crystal & space group & case & method & remark & surface energy γ [J/m2] \\
\hline
monoclinic PrRuSi2 & P2_1/m & (010) slab, t_film = 4.1 Å & vdW-DF2 & doubtful: it includes the strain energy of another functional's geometry & 0.87 \\
tetragonal VNi8 & I4/mmm & (101) slab, t_film = 9.4 Å & r2SCAN & doubtful & 2.77 \\
AuCuSn3 & P-1 & (110) surface, 7.6 Å film & HSE06 & doubtful: it includes the strain energy of another functional's geometry & 0.49 \\
cubic ThAu2In & Fm-3m & (110) slab, t_film = 12.5 Å & HSE06 & doubtful: it includes the strain energy of another functional's geometry & 1.06 \\
V2WMo2 & R-3m & (10-11) surface, 10.8 Å film & r2SCAN & - & 3.42 \\
orthorhombic LiFeO3 & Pnna & (100) slab, t_film = 4.8 Å & HSE06 & not the ground state; doubtful: it includes the strain energy of another functional's geometry & 0.97 \\
trigonal Pb3Sn3S2Se4 & P-3m1 & (10-10) slab, t_film = 7.3 Å & vdW-DF3-opt1 & doubtful: it includes the strain energy of another functional's geometry & 0.48 \\
KAgF5 & C2/m & (100) surface, 12.7 Å film & HSE06 & doubtful: it includes the strain energy of another functional's geometry & 0.10 \\
hexagonal BaZnSi & P6_3/mmc & (11-20) slab, t_film = 8.6 Å & PBEsol & - & 0.83 \\
monoclinic AgH3NBr & P2_1/m & (010) slab, t_film = 14.8 Å & r2SCAN+D3(BJ)-ATM & - & 0.20 \\
hexagonal Ir2B3 & P6_3/mmc & (10-10) slab, t_film = 10.7 Å & PBEsol & - & 1.98 \\
monoclinic SrCu2In5 & C2/m & (010) slab, t_film = 7.8 Å & HSE12 & doubtful: it includes the strain energy of another functional's geometry & 0.84 \\